First-principles data

magnesium zinc cadmium oxide (MgZn₂Cd₂O₅) (Cm) by DFT-PBEsol → theoretical density 5.696 g cm⁻³, mean nearest-neighbour (NN) spacing 2.012 Å, lattice parameter a 11.25 Å, b lattice parameter 3.344 Å, c lattice constant 8.262 Å, angle between the a and c axes of the conventional cell 120.3 °
SnMoS₂Se₂ (Pm), isolated sheet, 2-layer-thick film by PBE+D3(BJ) → cleaving energy 0.5 J/m^2